Relaxed structures from a DFT study of interstitial O at the C core of the Frank partial of vacancy type in SiC (P63mc)

They can include metastable forms and reference structures, such as a clean host or a free molecule. Learned potentials proposed many of the starting structures, and made any amorphous part.

The defect in the dipole's cell (C360OSi360), relaxed in r2SCAN:
721
Lattice="15.9459 -19.0004 0.0069 16.0182 19.0004 0.1043 0 0 12.3107" pbc="T T T"
Si 21.263 -10.881 0.047
C 15.936 -9.073 0.032
C 14.201 -6.491 0.047
O 6.898 0.362 0.042
C 21.253 -8.994 0.054
Si 19.474 -8.432 0.05
C 19.484 -6.545 0.071
Si 15.986 -5.93 0.066
Si 21.239 -5.865 0.075
C 16.038 -4.06 0.101
C 21.257 -3.999 0.094
C 10.725 -3.725 0.059
Si 17.8 -3.437 0.107
Si 12.562 -3.344 0.097
C 17.88 -1.564 0.147
Si 21.362 -0.913 0.149
C 8.951 2.829 0.119
Si 10.711 3.725 0.148
Si 21.246 3.992 0.146
Si 16.028 4.055 0.148
C 10.677 5.591 0.113
Si 7.114 5.745 0.067
C 16.007 5.929 0.121
C 21.273 5.853 0.106
Si 12.449 6.366 0.116
Si 17.767 6.572 0.114
C 7.125 7.653 0.066
C 12.465 8.247 0.096
C 17.767 8.465 0.091
Si 10.657 8.676 0.086
Si 15.989 9.077 0.091
C 10.663 10.559 0.066
C 12.713 -1.52 0.179
Si 11.004 -0.882 0.218
Si 16.14 -0.936 0.155
C 16.127 0.929 0.186
Si 14.388 1.546 0.196
Si 19.54 1.552 0.218
C 14.29 3.406 0.155
C 19.491 3.423 0.153
C 11.019 0.906 0.265
C 21.277 0.917 0.301
Si 9.173 0.966 0.353
C 25.256 0.462 1.347
C 8.014 -3.343 1.412
Si 4.459 -2.292 1.443
C 4.413 -0.328 1.434
Si 0.775 0.329 1.439
C 16.771 -16.748 1.481
C 18.609 -14.191 1.53
C 13.228 -14.036 1.505
Si 15.026 -13.486 1.519
C 15.039 -11.568 1.546
C 9.729 -11.099 1.519
Si 13.284 -10.823 1.538
C 7.946 -8.388 1.502
Si 11.516 -8.152 1.538
C 6.169 -5.674 1.482
Si 7.98 -5.24 1.466
C 2.63 -2.894 1.454
Si 24.231 -1.104 1.539
C 30.884 -0.305 1.545
Si 6.142 0.415 1.508
Si 27.182 0.532 1.482
Si 2.649 2.889 1.487
Si 20.396 -13.502 1.557
C 20.396 -11.578 1.578
Si 18.604 -10.99 1.566
C 18.598 -9.092 1.583
C 13.267 -8.932 1.555
C 23.925 -8.748 1.602
Si 16.83 -8.455 1.578
Si 22.119 -8.304 1.598
C 16.848 -6.567 1.602
C 22.12 -6.436 1.611
C 11.527 -6.272 1.555
Si 18.613 -5.935 1.613
Si 13.346 -5.836 1.589
Si 23.868 -5.711 1.601
C 18.652 -4.063 1.64
C 13.408 -3.988 1.633
C 23.847 -3.891 1.598
Si 15.19 -3.419 1.645
Si 20.401 -3.403 1.641
Si 9.833 -3.027 1.601
Si 25.5 -2.977 1.593
C 29.109 -2.934 1.57
C 6.264 2.369 1.571
C 27.36 2.522 1.566
Si 29.181 3.028 1.581
Si 8.017 3.301 1.644
Si 23.874 3.802 1.578
C 8.018 5.213 1.622
C 23.929 5.648 1.59
Si 25.75 6.004 1.603
Si 9.769 6.09 1.645
Si 20.412 6.51 1.643
C 9.794 7.976 1.628
Si 7.98 8.373 1.607
C 15.121 8.421 1.634
C 20.416 8.393 1.622
Si 23.993 8.723 1.609
Si 13.326 8.937 1.63
Si 18.654 9.079 1.626
C 13.319 10.838 1.608
C 18.642 10.979 1.608
Si 11.51 11.295 1.603
Si 22.203 11.416 1.604
Si 16.858 11.635 1.606
C 11.497 13.211 1.59
C 16.843 13.558 1.586
Si 13.217 14.086 1.583
Si 18.641 14.179 1.582
Si 14.969 16.756 1.56
C 15.288 -1.555 1.692
C 20.496 -1.543 1.682
Si 13.56 -0.92 1.715
Si 18.737 -0.936 1.69
C 13.562 0.923 1.74
C 18.698 0.928 1.747
Si 16.96 1.562 1.724
C 11.669 3.311 1.694
C 16.894 3.438 1.69
C 22.09 3.361 1.689
Si 13.402 3.983 1.688
Si 18.639 4.056 1.688
C 13.366 5.835 1.659
C 18.638 5.933 1.657
Si 15.12 6.533 1.656
C 9.961 -1.199 1.785
Si 11.814 1.495 1.78
Si 22.167 1.516 1.879
C 8.761 -0.089 2.003
C 7.279 -0.572 2.558
Si 24.476 1.276 2.833
Si 7.179 -2.509 2.89
C 14.032 -16.69 3.012
Si 15.862 -16.094 3.025
Si 12.377 -13.297 3.048
Si 8.849 -7.854 3.042
C 8.839 -5.958 3.021
Si 5.315 -4.946 3.013
C 5.345 -2.998 2.98
C 1.68 -0.319 2.984
C 28.054 -0.269 3.045
Si 3.496 0.323 2.976
C 3.55 2.257 3.034
C 15.906 -14.169 3.055
Si 17.704 -13.548 3.072
C 17.714 -11.63 3.099
C 12.381 -11.384 3.072
Si 15.939 -10.966 3.091
Si 21.26 -10.879 3.127
Si 10.635 -10.57 3.061
C 15.936 -9.072 3.11
C 21.252 -8.992 3.132
C 10.601 -8.681 3.071
Si 14.18 -8.367 3.101
Si 19.473 -8.431 3.128
Si 24.799 -8.042 3.142
C 14.202 -6.491 3.125
C 19.484 -6.544 3.149
C 24.801 -6.171 3.139
Si 15.987 -5.93 3.143
Si 10.669 -5.579 3.092
Si 26.522 -5.271 3.136
C 10.72 -3.717 3.138
Si 22.995 -3.316 3.136
C 26.495 -3.34 3.13
Si 28.157 -2.335 3.104
C 23.159 -1.42 3.11
Si 29.951 0.357 3.081
Si 5.352 2.981 3.082
C 24.694 3.094 3.096
Si 26.539 3.326 3.115
C 5.357 4.913 3.106
C 26.597 5.248 3.138
Si 23.071 6.331 3.14
C 7.123 7.657 3.145
C 23.075 8.205 3.147
C 10.663 10.56 3.144
C 21.304 10.849 3.146
C 15.974 10.982 3.148
Si 14.174 11.55 3.143
Si 19.538 11.589 3.144
C 14.147 13.493 3.125
C 19.53 13.511 3.124
Si 15.928 14.188 3.122
C 15.899 16.117 3.103
Si 17.719 16.753 3.097
Si 21.239 -5.864 3.152
C 16.039 -4.06 3.178
C 21.257 -3.998 3.171
Si 17.801 -3.437 3.185
Si 12.558 -3.342 3.174
C 17.881 -1.564 3.224
Si 16.141 -0.935 3.232
Si 21.363 -0.913 3.227
C 8.977 2.853 3.197
C 14.291 3.407 3.231
C 19.491 3.423 3.231
Si 10.726 3.736 3.224
Si 21.246 3.992 3.223
Si 16.029 4.055 3.224
C 10.682 5.597 3.191
Si 7.109 5.752 3.15
C 16.007 5.929 3.198
C 21.273 5.853 3.184
Si 12.453 6.369 3.194
Si 17.767 6.572 3.192
C 12.466 8.249 3.173
C 17.767 8.465 3.169
Si 10.657 8.677 3.164
Si 21.32 8.958 3.157
Si 15.989 9.078 3.168
C 12.7 -1.516 3.253
Si 10.987 -0.88 3.295
C 11.04 0.909 3.349
C 16.126 0.93 3.261
Si 14.387 1.547 3.269
Si 19.541 1.552 3.295
C 21.277 0.917 3.379
Si 9.218 1.006 3.44
Si 6.32 0.26 4.339
C 25.256 0.462 4.425
Si 7.975 -5.224 4.537
C 8.002 -3.316 4.474
C 2.625 -2.897 4.531
Si 4.453 -2.3 4.51
C 4.466 -0.345 4.455
Si 0.762 0.329 4.526
C 16.762 -16.747 4.565
C 18.603 -14.187 4.613
C 13.227 -14.036 4.583
Si 15.025 -13.485 4.598
Si 20.388 -13.49 4.644
C 15.039 -11.568 4.624
C 9.728 -11.099 4.597
Si 18.601 -10.986 4.646
Si 13.283 -10.822 4.616
C 13.267 -8.932 4.632
C 7.945 -8.388 4.579
Si 11.516 -8.15 4.615
C 11.527 -6.27 4.63
C 6.168 -5.672 4.558
C 29.108 -2.935 4.648
Si 24.23 -1.104 4.617
C 30.877 -0.305 4.628
Si 27.181 0.532 4.561
C 6.325 2.311 4.577
C 27.36 2.522 4.645
Si 2.637 2.893 4.572
Si 14.967 16.755 4.64
C 20.393 -11.57 4.661
C 18.597 -9.089 4.661
C 23.925 -8.747 4.68
Si 16.83 -8.453 4.655
Si 22.119 -8.303 4.676
C 16.848 -6.566 4.679
C 22.12 -6.435 4.688
Si 18.614 -5.935 4.69
Si 13.346 -5.835 4.665
Si 23.868 -5.711 4.679
C 18.653 -4.063 4.717
C 13.408 -3.987 4.707
C 23.847 -3.89 4.676
Si 15.191 -3.419 4.721
Si 20.402 -3.403 4.718
Si 9.824 -3.016 4.675
Si 25.5 -2.977 4.671
Si 29.18 3.028 4.66
Si 8.032 3.307 4.712
Si 23.874 3.801 4.656
C 8.022 5.217 4.698
C 23.929 5.648 4.667
C 13.369 5.838 4.737
C 18.638 5.933 4.734
Si 25.75 6.004 4.681
Si 9.773 6.093 4.722
Si 15.122 6.535 4.733
Si 20.412 6.51 4.721
C 9.795 7.978 4.705
Si 7.98 8.374 4.685
C 15.122 8.422 4.712
C 20.416 8.393 4.7
Si 23.992 8.723 4.687
Si 13.327 8.938 4.708
Si 18.654 9.079 4.704
C 13.319 10.839 4.686
C 18.642 10.979 4.686
Si 11.51 11.295 4.68
Si 22.203 11.417 4.682
Si 16.857 11.634 4.683
C 11.496 13.211 4.668
C 16.841 13.557 4.664
Si 13.217 14.086 4.661
Si 18.639 14.176 4.659
C 15.287 -1.555 4.767
C 20.497 -1.543 4.759
Si 13.56 -0.918 4.788
Si 18.739 -0.936 4.766
C 13.572 0.924 4.818
C 18.699 0.929 4.823
Si 16.961 1.562 4.8
C 11.677 3.316 4.771
C 16.894 3.439 4.767
C 22.089 3.361 4.767
Si 13.408 3.986 4.765
Si 18.639 4.057 4.765
C 9.956 -1.185 4.862
Si 11.83 1.5 4.861
Si 22.166 1.516 4.957
C 8.768 -0.068 5.087
C 7.287 -0.556 5.664
Si 24.475 1.276 5.911
Si 7.187 -2.507 5.97
C 1.705 -0.32 6.05
Si 3.548 0.317 6.025
C 14.03 -16.69 6.092
Si 15.859 -16.093 6.106
C 15.904 -14.168 6.134
Si 12.377 -13.296 6.126
Si 10.635 -10.57 6.138
C 10.601 -8.68 6.147
Si 8.849 -7.851 6.117
C 8.838 -5.952 6.092
Si 5.316 -4.943 6.09
C 5.349 -2.996 6.053
C 28.053 -0.27 6.124
C 3.57 2.248 6.096
Si 5.388 2.927 6.122
Si 17.701 -13.547 6.152
C 17.711 -11.63 6.177
C 12.381 -11.384 6.15
Si 15.938 -10.966 6.169
Si 21.261 -10.876 6.205
C 15.936 -9.072 6.187
C 21.253 -8.99 6.21
Si 14.18 -8.367 6.178
Si 19.474 -8.43 6.206
Si 24.799 -8.042 6.22
C 14.203 -6.491 6.201
C 19.484 -6.543 6.227
C 24.801 -6.17 6.217
Si 15.987 -5.93 6.22
Si 21.239 -5.864 6.23
Si 10.668 -5.576 6.166
Si 26.522 -5.27 6.214
C 21.257 -3.998 6.249
C 10.72 -3.714 6.208
Si 12.56 -3.341 6.248
Si 22.994 -3.316 6.214
C 26.495 -3.34 6.208
Si 28.157 -2.335 6.182
C 23.158 -1.42 6.188
Si 29.95 0.357 6.162
C 24.694 3.094 6.174
Si 26.539 3.326 6.193
C 5.37 4.887 6.167
C 26.597 5.248 6.216
Si 7.111 5.748 6.225
Si 23.071 6.33 6.218
C 7.123 7.656 6.222
C 23.074 8.204 6.224
C 17.767 8.465 6.247
Si 10.658 8.678 6.242
Si 21.32 8.958 6.235
Si 15.99 9.078 6.246
C 10.663 10.56 6.222
C 21.304 10.85 6.223
C 15.974 10.982 6.226
Si 14.174 11.551 6.222
Si 19.539 11.589 6.221
C 14.148 13.493 6.203
C 19.531 13.511 6.202
Si 15.929 14.189 6.2
C 15.901 16.119 6.181
Si 17.724 16.754 6.174
C 16.04 -4.06 6.253
Si 17.802 -3.437 6.261
C 17.883 -1.564 6.299
C 12.705 -1.516 6.327
Si 16.144 -0.936 6.306
Si 21.362 -0.913 6.305
C 16.132 0.93 6.338
Si 14.396 1.548 6.346
C 8.987 2.86 6.27
C 14.294 3.408 6.309
C 19.49 3.423 6.309
Si 10.733 3.74 6.3
Si 21.246 3.992 6.301
Si 16.031 4.056 6.303
C 10.686 5.6 6.268
C 16.008 5.93 6.276
C 21.273 5.853 6.262
Si 12.455 6.371 6.271
Si 17.768 6.572 6.27
C 12.467 8.25 6.251
Si 10.995 -0.876 6.368
C 11.053 0.913 6.423
Si 19.54 1.552 6.373
C 21.276 0.917 6.457
Si 9.233 1.017 6.52
Si 6.347 0.245 7.359
C 8.011 -3.32 7.548
C 4.488 -0.348 7.52
C 25.255 0.462 7.503
C 16.772 -16.748 7.638
C 6.171 -5.671 7.635
Si 7.979 -5.226 7.613
C 2.631 -2.897 7.608
Si 4.461 -2.299 7.584
Si 0.783 0.328 7.598
Si 27.18 0.532 7.639
C 6.34 2.298 7.636
Si 2.652 2.886 7.641
C 18.608 -14.192 7.685
C 13.227 -14.036 7.661
Si 15.024 -13.485 7.676
Si 20.395 -13.502 7.71
C 15.038 -11.568 7.702
C 20.395 -11.576 7.733
C 9.728 -11.099 7.674
Si 18.603 -10.989 7.722
Si 13.283 -10.822 7.693
C 18.598 -9.091 7.738
C 13.267 -8.932 7.709
Si 16.83 -8.454 7.733
C 7.945 -8.388 7.655
Si 11.517 -8.151 7.691
C 11.529 -6.272 7.703
Si 13.347 -5.837 7.74
Si 9.833 -3.018 7.748
Si 25.5 -2.977 7.749
C 29.11 -2.933 7.726
Si 24.23 -1.104 7.695
C 30.888 -0.304 7.704
C 27.359 2.522 7.723
Si 29.179 3.028 7.738
Si 23.873 3.802 7.734
C 23.929 5.648 7.745
C 11.497 13.212 7.746
C 16.843 13.558 7.742
Si 13.218 14.087 7.739
Si 18.641 14.178 7.737
Si 14.971 16.756 7.717
C 23.925 -8.748 7.758
Si 22.119 -8.303 7.754
C 16.848 -6.566 7.757
C 22.12 -6.435 7.766
Si 18.613 -5.935 7.768
Si 23.868 -5.711 7.757
C 18.652 -4.063 7.795
C 13.412 -3.989 7.78
C 23.847 -3.89 7.754
Si 15.194 -3.42 7.796
Si 20.401 -3.403 7.796
C 15.296 -1.556 7.84
C 20.496 -1.543 7.837
Si 18.737 -0.936 7.845
Si 8.038 3.302 7.785
C 11.681 3.317 7.849
C 16.894 3.438 7.846
C 22.089 3.361 7.845
Si 13.41 3.987 7.844
Si 18.639 4.056 7.843
C 8.025 5.214 7.774
C 13.37 5.838 7.815
C 18.638 5.933 7.812
Si 25.75 6.004 7.759
Si 9.774 6.092 7.799
Si 15.123 6.535 7.811
Si 20.412 6.51 7.799
C 9.795 7.977 7.783
Si 7.981 8.374 7.762
C 15.122 8.422 7.79
C 20.416 8.393 7.778
Si 23.992 8.723 7.763
Si 13.328 8.938 7.786
Si 18.654 9.079 7.782
C 13.319 10.839 7.764
C 18.642 10.979 7.764
Si 11.511 11.296 7.758
Si 22.204 11.418 7.759
Si 16.858 11.635 7.761
C 9.975 -1.189 7.932
Si 13.572 -0.919 7.859
C 13.581 0.923 7.893
C 18.698 0.928 7.902
Si 11.843 1.502 7.935
Si 16.96 1.562 7.879
Si 22.166 1.516 8.035
C 8.787 -0.073 8.142
C 7.309 -0.556 8.688
Si 7.198 -2.504 9.039
Si 24.475 1.277 8.989
C 5.359 -2.993 9.13
C 1.721 -0.32 9.127
Si 3.571 0.315 9.097
C 14.034 -16.69 9.168
Si 15.865 -16.094 9.18
C 15.907 -14.169 9.21
Si 17.706 -13.55 9.226
Si 12.377 -13.296 9.204
C 12.381 -11.384 9.228
Si 15.94 -10.967 9.246
Si 10.636 -10.57 9.216
C 10.603 -8.681 9.224
Si 8.851 -7.855 9.192
C 8.844 -5.961 9.165
Si 10.673 -5.583 9.24
Si 5.321 -4.941 9.167
C 28.056 -0.269 9.201
Si 29.955 0.358 9.237
C 3.58 2.247 9.167
Si 5.394 2.935 9.18
C 5.371 4.891 9.234
C 17.714 -11.632 9.254
Si 21.262 -10.88 9.28
C 15.936 -9.072 9.265
C 21.253 -8.993 9.287
Si 14.18 -8.367 9.255
Si 19.474 -8.431 9.283
Si 24.799 -8.042 9.298
C 14.201 -6.49 9.279
C 19.484 -6.544 9.304
C 24.802 -6.171 9.295
Si 15.986 -5.93 9.298
Si 21.239 -5.864 9.308
Si 26.523 -5.27 9.292
C 16.038 -4.06 9.332
C 21.257 -3.998 9.327
C 10.732 -3.725 9.278
Si 17.801 -3.437 9.34
Si 12.569 -3.346 9.322
Si 22.994 -3.316 9.292
C 26.495 -3.34 9.285
Si 28.158 -2.334 9.26
C 23.158 -1.42 9.266
C 8.991 2.85 9.347
C 24.694 3.095 9.252
Si 26.538 3.326 9.271
C 26.597 5.248 9.294
C 10.685 5.597 9.345
Si 7.113 5.747 9.3
C 21.273 5.853 9.34
Si 23.071 6.331 9.295
Si 12.454 6.369 9.349
Si 17.767 6.572 9.348
C 7.124 7.655 9.298
C 12.466 8.249 9.329
C 23.075 8.205 9.302
C 17.767 8.465 9.325
Si 10.658 8.677 9.319
Si 21.32 8.959 9.312
Si 15.99 9.078 9.325
C 10.663 10.56 9.299
C 21.305 10.85 9.301
C 15.975 10.982 9.304
Si 14.174 11.551 9.3
Si 19.54 11.591 9.299
C 14.149 13.494 9.281
C 19.534 13.513 9.279
Si 15.931 14.19 9.278
C 15.906 16.12 9.259
Si 17.733 16.755 9.251
C 17.881 -1.564 9.379
C 12.731 -1.523 9.396
Si 11.032 -0.883 9.429
Si 16.142 -0.936 9.386
Si 21.362 -0.913 9.383
C 16.129 0.929 9.419
Si 14.391 1.546 9.429
C 14.29 3.406 9.39
C 19.49 3.423 9.387
Si 10.733 3.736 9.378
Si 21.246 3.992 9.379
Si 16.029 4.055 9.382
C 16.007 5.929 9.355
C 11.07 0.907 9.49
C 21.276 0.917 9.535
Si 19.539 1.552 9.452
Si 9.256 1.005 9.575
Si 6.364 0.237 10.416
C 8.033 -3.349 10.615
C 4.509 -0.35 10.613
C 25.256 0.462 10.58
C 16.776 -16.749 10.713
C 13.228 -14.036 10.738
C 7.946 -8.387 10.733
C 6.173 -5.669 10.713
Si 7.987 -5.241 10.684
C 2.638 -2.894 10.688
Si 4.474 -2.297 10.664
Si 0.786 0.328 10.671
Si 27.182 0.532 10.716
C 6.333 2.33 10.691
Si 2.657 2.886 10.713
C 18.611 -14.193 10.761
Si 15.026 -13.485 10.752
Si 20.4 -13.508 10.785
C 15.039 -11.568 10.779
C 20.397 -11.581 10.811
C 9.729 -11.098 10.752
Si 18.605 -10.991 10.799
Si 13.284 -10.823 10.771
C 18.598 -9.093 10.816
C 13.268 -8.932 10.787
C 23.925 -8.749 10.835
Si 16.83 -8.455 10.811
Si 22.119 -8.304 10.831
Si 11.517 -8.151 10.77
C 16.848 -6.567 10.835
C 22.12 -6.436 10.844
C 11.527 -6.272 10.784
Si 18.613 -5.935 10.846
Si 13.346 -5.836 10.82
Si 23.868 -5.711 10.835
C 23.847 -3.891 10.831
Si 9.857 -3.039 10.819
Si 25.5 -2.977 10.827
C 29.111 -2.933 10.803
Si 24.23 -1.104 10.773
C 30.89 -0.304 10.779
C 27.36 2.522 10.8
Si 29.181 3.028 10.815
Si 23.874 3.802 10.811
C 8.025 5.213 10.849
C 23.929 5.648 10.823
Si 25.75 6.004 10.837
Si 7.981 8.372 10.839
Si 23.993 8.724 10.842
C 13.319 10.839 10.842
C 18.643 10.98 10.842
Si 11.51 11.295 10.836
Si 22.204 11.418 10.837
Si 16.859 11.635 10.839
C 11.497 13.212 10.824
C 16.845 13.559 10.82
Si 13.218 14.087 10.816
Si 18.644 14.18 10.814
Si 14.972 16.757 10.794
C 18.651 -4.063 10.873
C 13.409 -3.988 10.863
Si 15.192 -3.42 10.877
Si 20.401 -3.403 10.874
C 15.291 -1.556 10.924
C 20.495 -1.543 10.915
Si 13.564 -0.921 10.945
Si 18.737 -0.936 10.923
Si 8.026 3.299 10.855
C 11.67 3.31 10.932
C 16.894 3.438 10.924
C 22.089 3.361 10.922
Si 13.402 3.983 10.924
Si 18.639 4.056 10.921
C 13.366 5.835 10.893
C 18.638 5.933 10.89
Si 9.771 6.09 10.876
Si 15.121 6.533 10.889
Si 20.412 6.51 10.876
C 9.795 7.976 10.86
C 15.121 8.421 10.867
C 20.416 8.393 10.855
Si 13.327 8.937 10.864
Si 18.654 9.08 10.859
C 10.048 -1.219 10.985
C 13.57 0.921 10.977
C 18.698 0.928 10.98
Si 11.825 1.493 11.022
Si 16.959 1.561 10.958
Si 22.166 1.516 11.112
C 8.871 -0.172 11.169
C 7.485 -0.752 11.546
Si 7.234 -2.58 12.124
Si 24.476 1.277 12.066
C 14.034 -16.69 12.244
Si 5.321 -4.941 12.249
C 5.368 -2.982 12.217
C 1.715 -0.319 12.203
Si 3.557 0.323 12.18
C 3.575 2.249 12.249
Si 15.865 -16.094 12.256
C 15.908 -14.169 12.287
Si 17.707 -13.55 12.303
Si 12.378 -13.296 12.281
C 17.714 -11.632 12.331
C 12.381 -11.384 12.305
Si 15.94 -10.967 12.323
Si 10.636 -10.57 12.294
C 10.602 -8.681 12.303
Si 14.18 -8.367 12.333
Si 8.85 -7.854 12.273
C 8.84 -5.958 12.25
Si 10.671 -5.583 12.325
Si 28.158 -2.334 12.336
C 23.158 -1.42 12.344
C 28.056 -0.269 12.277
Si 29.954 0.358 12.313
Si 5.389 2.929 12.27
C 24.694 3.095 12.329
Si 26.539 3.326 12.348
C 5.374 4.885 12.32
C 15.905 16.12 12.335
Si 17.73 16.755 12.327
Si 24.799 -8.043 12.375
C 24.802 -6.171 12.372
Si 26.523 -5.27 12.369
Si 22.994 -3.316 12.369
C 26.495 -3.34 12.363
C 26.597 5.248 12.372
Si 23.071 6.331 12.373
C 23.075 8.205 12.379
Si 21.32 8.958 12.39
C 21.305 10.849 12.378
C 15.974 10.982 12.381
Si 14.174 11.551 12.377
Si 19.541 11.591 12.377
C 14.149 13.494 12.358
C 19.535 13.515 12.358
Si 15.93 14.19 12.355
